Computed values

crystal & symmetry & system & method & remark & result \\
\hline
CaYRh$_2$ (110) & #123 & 4.8 Å slab & r²SCAN & - & density of electronic states g(E) within roughly 0.2 eV on either side of the Fermi level 0.564 states/eV per atom \\
SrPtAl$_2$ (11$\bar{2}$0) & #166 & 10.8 Å slab & HSE06 & doubtful & density of electronic states g(E) within roughly 0.2 eV on either side of the Fermi level 0.540 states/eV per atom \\
HfNbTi2C4 & Cm & (010) surface, 4.7 Å film & rev-vdW-DF2 & - & density of electronic states g(E) within roughly 0.2 eV on either side of the Fermi level 0.475 states/eV per atom \\
NbW$_2$Mo$_4$ & #69 & - & vdW-DF-cx & - & density of electronic states g(E) within roughly 0.2 eV on either side of the Fermi level 0.483 states/eV per atom \\
Ca$_3$PdAl$_3$Ge$_2$ (10$\bar{1}$0) & #189 & 12.0 Å slab & WC & - & density of electronic states g(E) within roughly 0.2 eV on either side of the Fermi level 0.543 states/eV per atom \\
HfZrAg & I4mm & (110) surface, 4.5 Å film & r2SCAN+SOC & - & density of electronic states g(E) within roughly 0.2 eV on either side of the Fermi level 1.424 states/eV per atom \\
NbMoO$_4$ (100) & #119 & 7.9 Å slab & rMS-RPBEl & - & density of electronic states g(E) within roughly 0.2 eV on either side of the Fermi level 0.226 states/eV per atom \\
SrCa$_2$Al (110) & #123 & 5.3 Å slab & GGA-PBEsol & - & density of electronic states g(E) within roughly 0.2 eV on either side of the Fermi level 1.034 states/eV per atom \\
Pd$_3$NiSb$_8$ (0001) & #148 & 11.1 Å slab & OFR2 & - & density of electronic states g(E) within roughly 0.2 eV on either side of the Fermi level 0.430 states/eV per atom \\
MnFe3 & I4/mmm & - & GGA-PBEsol & doubtful & density of electronic states g(E) within roughly 0.2 eV on either side of the Fermi level 0.966 states/eV per atom; average Fermi velocity 2.903 10⁵ m/s; near-E$_F$ spin polarization -32.90 %; Voigt–Reuss–Hill shear modulus 163.5 GPa; Young's modulus E in the Hill approximation 397.0 GPa; elastic constant C$_{11}$ 372.4 GPa \\
ZrNiGe & #186 & - & r2SCAN+rVV10 & - & density of electronic states g(E) within roughly 0.2 eV on either side of the Fermi level 0.248 states/eV per atom \\
Ca$_3$In$_3$Sn$_2$ (001) & #63 & 16.3 Å slab & HISS & - & density of electronic states g(E) within roughly 0.2 eV on either side of the Fermi level 0.360 states/eV per atom \\
Cu2P & P4/nmm & - & mBEEF & - & density of electronic states g(E) within roughly 0.2 eV on either side of the Fermi level 0.315 states/eV per atom \\
Y$_3$CuAl$_3$Si$_2$ (10$\bar{1}$0) & #189 & 5.9 Å slab & LDA & - & density of electronic states g(E) within roughly 0.2 eV on either side of the Fermi level 0.333 states/eV per atom \\
AgCuZn2 & R-3m & (11-20) surface, 6.9 Å film & r²SCAN & doubtful & density of electronic states g(E) within roughly 0.2 eV on either side of the Fermi level 0.386 states/eV per atom \\
TaAs$_2$ (100) & #139 & 10.2 Å slab & optB88-vdW & - & density of electronic states g(E) within roughly 0.2 eV on either side of the Fermi level 0.733 states/eV per atom \\